Computed values

At the B3LYP-D4/C-PCM with no outer waters level, aqueous [Cu(NCS)(H2O)5]⁺ (octahedral, doublet, ligand bound by 1 N; ligand, in any protonation state: thiocyanate) shows a bond length from Cu to the ligand's N of 1.919 Å, a shortest bond length from Cu to water of 2.013 Å and a longest bond length from Cu to water of 2.349 Å.